crystal & space group & system & experiment & theory & remark & result \\
\hline
clean Ru(0001) & - & isopropoxodimethylaluminium adsorbed, 1.01 nm² supercell, gas pressure 10 Pa & - & transition-state theory on optB88-vdW//r2SCAN+rVV10 & not checked against measurements & log10(equilibrium coverage) of the molecularly adsorbed species at 250 °C, as a fraction of sites and with reactions neglected 0.0 \\
AlN(10$\bar{1}$0) with one OH on each surface Al atom and one H on each surface N atom & - & Cl atom (in Cl3Si; bonded to Si; one of 3 alike) of reacted SiCl4 (split into Cl3Si (on O) and Cl (with no bond to the surface)), θ = 1.08 nm⁻² & - & PBEsol ΔSCF on r2SCAN+rVV10 geometries & its lab check passed, but had no case like this; the surface is metastable, as it has a lower form; other products may be lower & Cl 2p3/2 BE (vs. E$_{vac}$ of the adsorbate-free surface, one-point calibration to experiment) 204.47 eV \\
quartz (silicon dioxide) & P3$_2$21, no. 154 & substitutional carbon on the oxygen site, overall spin moment 1 μB when the defect charge is +1, 2 μB when it is 0, metastable arrangement when it is +1 & - & DD-r2SCAN & one charge is never the lowest (negative U); such values missed their lab check & relaxation energy in charge state +1, from the equilibrium geometry of charge state 0 1.24 eV; Huang–Rhys factor on the q = +1 potential energy surface, starting from the q = 0 structure 25; effective vibrational energy ħΩ of the charge +1 state along the +1/0 configuration coordinate 40 meV; relaxation energy in charge state 0, from the equilibrium geometry of charge state +1 1.36 eV; Huang–Rhys factor on the q = 0 potential energy surface, starting from the q = +1 structure 25; effective vibrational energy ħΩ of the charge 0 state along the +1/0 configuration coordinate 46 meV \\
silicon-I & - & cobalt interstitial & Si (Fd-3m): defect level below the conduction band = 0.4 eV (for Co, acceptor, assigned to interstitial Co, site assignment unconfirmed) & G0W0@r2SCAN + r2SCAN relaxation energies & a lower state may be missing; less sure for a partly filled d or f shell; a charge may not be stable; a doubtful quasiparticle; not converged with the cell's size; not checked against measurements & acceptor level (0/-) above E$_v$ 1.11 eV \\
amorphous Si$_3$N$_4$, surface groups: 4.3 NH$_2$/nm² + 4.3 NH/nm² & - & reaction N-H* + SiMe3(NMe2) → N-SiMe3* + HNMe2 (SiMe3(NMe2) = (dimethylamino)trimethylsilane), 1.16 nm² supercell, gas pressure 10 Pa & - & transition-state theory on optB88-vdW//r2SCAN+rVV10 & not checked against measurements; its edge-sharing tetrahedra may be unusually reactive; one patch of a glass that a learned potential made; the slab has a lower form & k$_B$ T² d ln k$_{des}$/dT for the gaseous product at 250 °C 0.48 eV; 250 °C desorption rate constant of the gaseous product, as log10(k/s⁻¹) 11.4 \\
amorphous HfO2 with 6.7 OH per nm² & - & reaction BuSH → SBu* + H* (by S-H scission; BuSH = butanethiol), 1.19 nm² cell, gas at 10 Pa & - & transition-state theory on r2SCAN+rVV10 & this method missed its lab check on sticking probabilities; one patch of a glass that a learned potential made; with estimated vibrations & log10(ν / s⁻¹) of the reaction out of the adsorbed state at 250 °C 12.7; log10 of the rate constant from the adsorbed state in s⁻¹ at 250 °C 10.8 \\
amorphous InGaZnO$_4$ & - & In atom (neighbours O at 2.03, 2.10, 2.13, 2.13 and 2.30 Å; nearest metal Ga at 2.89 Å; 2.46 Å from the defect) at interstitial H (charge +1; as a hydroxyl; nearest metals In at 2.5 Å, Ga at 2.5 Å, Zn at 2.5 Å, In at 2.5 Å and In at 3.0 Å) & - & r2SCAN meta-GGA & such values missed their lab check, which had only other elements; a learned potential made the glass & QCC C_Q for In-115 219 MHz; η$_Q$ 0.40 \\
Mo(110), with half a layer of O in threefold hollows (2×1) & - & surface Mo atom (bonded to 2 O and 10 Mo, and to S of the adsorbate; 1.1 Å below the adsorbate-free surface's top heavy atom) beside reacted BuSH (split into C4H9S (on Mo) and H (on Mo)), coverage 0.89 per nm² & - & r2SCAN ΔSCF on r2SCAN+rVV10 geometries & its lab check passed, but had no case like this; other products may be lower & E$_B$(Mo 3d5/2) (E$_F$ = 0, calibrated to one experimental line) 228.33 eV; Mo 3d5/2 binding energy shift relative to the substrate peak 0.43 eV; Mo 3d5/2 core-level shift excluding final-state screening, relative to the same line of the substrate 0.54 eV; relaxation contribution to the Mo 3d5/2 chemical shift with respect to the substrate peak -0.11 eV \\
gas-phase dissociative electron attachment e⁻ + SiBr(NMe2)3 → SiBr(NMe2)2 + NMe2⁻ & - & - & - & PBE0-D3(BJ)//ωB97X-D3(BJ) & not checked against measurements & thermochemical threshold E$_{th}$(0 K) 3.54 eV \\
the reaction Al(C2H5)2F* → Al(C2H5)2* + F* on Al/Ir-terminated IrAl(110) & - & - & - & optB88-vdW//rev-vdW-DF2 & the same calculation in rev-vdW-DF2 missed its lab check & reaction barrier measured from the adsorbed reactant 0.96 eV; transition-state energy relative to the gas-phase reactant -1.29 eV \\
gas-phase dissociative electron attachment e⁻ + GaMe2(NH2) → GaMe2⁻ + NH2 & - & - & - & r2SCAN-D4//ωB97X-D3(BJ) & not checked against measurements & thermochemical threshold E$_{th}$(0 K) 2.89 eV \\
the reaction Ir(CH2CHCHCH2)* + O* → Ir(CH2CHCCH2)* + OH* on Ir(211) & - & - & - & rev-vdW-DF2 & - & C–H distance in the transition state, breaking bond 1.54 angstrom; hydrogen-oxygen distance in the activated complex (bond being formed) 1.09 angstrom; absolute value of the transition-state imaginary frequency, frozen slab 644 cm-1; net Bader charge of the adsorbate at the transition state -0.48 e; ZPE correction to E$_a$,fwd -0.12 eV \\
amorphous gallium zinc oxide with an atomic Ga:Zn ratio of 1:1 & - & O atom (bonded to 2 Ga and 1 Zn; 3.19 Å from the defect) at interstitial H (charge +1; as a hydroxyl; nearest metals Ga at 2.4 Å, Ga at 2.6 Å, Zn at 2.6 Å, Zn at 2.6 Å and Zn at 2.6 Å) & - & HSE06 on r2SCAN geometries & such values missed their lab check; a learned potential made the glass; includes a lasting rearrangement of the glass & ¹⁷O QCC (C_Q) 5.73 MHz \\
rutile (titania) & - & nickel interstitial & - & r2SCAN with HSE06 band edges & a lower state may be missing & zero-phonon line (ZPL) for electron capture at q = +3 1.77 eV; Franck–Condon relaxation energy on electron trapping by the +3 charge state 0.75 eV; ⟨ħω⟩ (e⁻ capture, initial q = +3) 75 meV; Huang–Rhys factor (lower bound) for electron capture in the +3 charge state 10.0; classical CC-diagram barrier to nonradiative electron trapping by a defect of charge +3 0.35 eV; luminescence band width at room temperature for capture of an electron by the defect with charge +3 0.59 eV \\
β-gallia & - & substitutional indium on the gallium site, neutral defects on octahedrally coordinated Ga sites at 1×10²⁰ cm⁻³ & - & HSE06 (partly with r2SCAN force constants) + T-matrix and Boltzmann transport & the same calculation in r2SCAN missed its lab check & mode-averaged phonon-defect scattering rate at ν = 1.5 THz 0.68 ns⁻¹; mode-averaged phonon-defect scattering rate at ν = 2 THz 3.0 ns⁻¹; mode-averaged phonon-defect scattering rate at ν = 3 THz 38 ns⁻¹; mode-averaged phonon-defect scattering rate at ν = 4 THz 43 ns⁻¹; mode-averaged phonon-defect scattering rate at ν = 6 THz 30 ns⁻¹ \\
Si0.5Ge0.5(100)-(2×1), with one F on each dimer atom & - & etch step (*Ge)(*Si)SiF2 + F2(g) → (*Si)SiF3 + *GeF (F2 breaking the Si-Ge back bond; once the site has reacted with 1 F2), at a site where one Si atom starts bonded to F at 1.59, F at 1.59, Si at 2.34, Ge at 2.38 Å, 1.22 nm² cell & - & r2SCAN+rVV10 & not checked against measurements; one random arrangement of the alloy & adsorption energy of the reactant in the initial state, negative when bound -0.19 eV; reaction energy ΔE$_r$ from the isolated reactants to the product -7.09 eV; reaction energy from the separated reactants to the product, at the best site found -7.22 eV \\